DFT results

formula & case & method & remark & mean H-O ICOHP (added H bonded to 1 O) [eV] & mean H-O bond order ICOBI (added H bonded to 1 O) \\
\hline
HCl-treated amorphous Al2O3 (bare before treatment, 0.9 HCl/nm² adsorbed) & surface area of 1.11 nm² per cell & r²SCAN+rVV10 & a rebuilt layer, which a real surface needn't reach; from a provisional projection; one patch of a glass that a learned potential made & -9.24 & 0.80 \\
reconstructed fluorinated wurtzite ZnO(10-10) surface bearing F, after adsorption of 3.0 HF molecules per nm² & surface area of 1.34 nm² per cell & r²SCAN+rVV10 & a rebuilt layer, which a real surface needn't reach; from a provisional projection & -9.42 & 0.77 \\
α-cristobalite SiO2(101) with 4.9 × 10^14 cm⁻² single silanols, after adsorbing 2.5 × 10^14 cm⁻² HF & surface area of 1.63 nm² per cell & r²SCAN+rVV10 & from a provisional projection & -9.36 & 0.76 \\
amorphous InGaZnO4 slab with 15.5 H adatoms per nm² on its originally bare surface & surface area of 1.16 nm² per cell & r²SCAN+rVV10 & a rebuilt layer, which a real surface needn't reach; electrons probably enter the slab's conduction band, so it's sensitive to the cell and method; from a provisional projection; one patch of a glass that a learned potential made & -9.25 & 0.74 \\
HCl/In2O3(111) (bixbyite phase, coverage 6.8 nm⁻², clean starting surface) & surface area of 1.78 nm² per cell & r²SCAN+rVV10 & a rebuilt layer, which a real surface needn't reach; from a provisional projection & -9.17 & 0.75 \\
a rearranged form of bare monoclinic HfO2(001), after adsorbing 5.7 HF per nm² & 1.05 nm² cell & r²SCAN+rVV10 & a rebuilt layer, which a real surface needn't reach; from a provisional projection & -9.16 & 0.75 \\
clean (100) surface of MgO following HCl adsorption to a coverage of 2.8 molecules/nm² & surface area of 1.41 nm² per cell & r²SCAN+rVV10 & a rebuilt layer, which a real surface needn't reach; from a provisional projection & -9.36 & 0.75 \\
a rearranged form of bare β-Ga2O3(010), after adsorbing 0.7 HCl per nm² & 1.37 nm² cell & r²SCAN+rVV10 & a rebuilt layer, which a real surface needn't reach; from a provisional projection & -8.96 & 0.69 \\
hydroxylated rutile SnO2(110), with 4.7 terminal OH and 4.7 bridging OH per nm², after adsorbing 6.2 HF per nm² & 1.29 nm² cell & r²SCAN+rVV10 & from a provisional projection; sensitive to the slab's thickness & -9.24 & 0.75 \\
(101) surface of anatase TiO2, initially clean, following adsorption of 7.8 HBr nm⁻² & surface area of 1.16 nm² per cell & r²SCAN+rVV10 & a rebuilt layer, which a real surface needn't reach; from a provisional projection & -8.99 & 0.72 \\